Computed values

PET-OMat-S+D3(BJ) (machine-learned potential) predicts that ordered HgS0.25Te0.25Se0.5 [Cm] has a mean atomic volume of 29.8 Å^3/atom.